* Ru(0001) slab with H adatoms in threefold fcc sites at full monolayer coverage, N atom (bonded to H, C and Si; one of 2 alike) of intact adsorbed SiH2(NHtBu)2, coverage 0.63 per nm²: r2SCAN ΔSCF on r2SCAN+rVV10 geometries (remark: not checked against measurements; at best metastable, as a reacted form is lower) core-level N 1s binding-energy shift (relative to N bonded to H, C and Si in gaseous SiH2(NHtBu)2, after adding the adsorbate-free surface's work function) -0.75 eV, initial-state part of the N 1s shift (relative to N bonded to H, C and Si in gaseous SiH2(NHtBu)2, after adding the adsorbate-free surface's work function) 1.27 eV, final-state (screening) part of the N 1s shift (relative to N bonded to H, C and Si in gaseous SiH2(NHtBu)2, after adding the adsorbate-free surface's work function) -2.02 eV
* SiO2/GaN (polar faces), N atom (bonded to 4 Ga at 1.86 to 1.95 Å; 1.9 Å from the defect's centre; 1.6 Å into the GaN from the interface at the Ga face (0001) of GaN) at a Ga dangling bond (backed by three N) (charge +1; 1.1 Å into the GaN from the interface at the Ga face (0001) of GaN) in a stack: PBEsol ΔSCF on HSE06 geometries (remark: atoms' shifts narrowly missed their lab check; one small model of the interface) core-level N 1s binding-energy shift (relative to the mean line inside the GaN without the defect) 0.47 eV, initial-state part of the N 1s shift (relative to the mean line inside the GaN without the defect) 0.33 eV, final-state (screening) part of the N 1s shift (relative to the mean line inside the GaN without the defect) 0.14 eV
* bare (0001) β-Si3N4, N atom (bonded to C and W) of intact adsorbed W(NtBu)2(NMe2)2, coverage 0.67 per nm²: r2SCAN ΔSCF on r2SCAN+rVV10 geometries (remark: not checked against measurements; the surface is metastable, as it has a lower form; partly dissociated, with a bond stretched by over 18%; less sure, as electrons probably drifted into a level that the hole pulls down) core-level N 1s binding-energy shift (relative to N bonded to C and W in gaseous W(NtBu)2(NMe2)2) 1.22 eV, final-state (screening) part of the N 1s shift (relative to N bonded to C and W in gaseous W(NtBu)2(NMe2)2) -1.40 eV
* bare AlN(10-10) surface, N atom (in H3N2; bonded to 2 H and N, and to Al of the surface; donating an H bond to N) of the adsorbed product of the step N2H4 → NHNH2* + H* (N2H4 dissociates at a bond to H), coverage 1.08 per nm²: HSE06 ΔSCF on r2SCAN+rVV10 geometries (remark: not checked against measurements; the product may have lower forms) core-level N 1s binding-energy shift (relative to N bonded to 2 H and N in gaseous N2H4) -0.24 eV